Computed values

## SnNi$_{2}$Sc$_{2}$(1 0 0) [P4/mbm, #127], 3.6 Å film
DFT (r2SCAN) results
work function: 3.28 eV

## WTaN$_{2}$(1 0 0) [Imm2, #44], 5.8 Å film
DFT (PBEsol) results
work function: 4.54 eV

## rock salt SnSb(0 0 1) [Fm-3m, #225], 9.1 Å film
DFT (PBEsol) results
work function: 4.28 eV

## ScSrSi$_{4}$(1 0 0) [I-4m2, #119], 8.4 Å film
DFT (r2SCAN) results
work function: 3.29 eV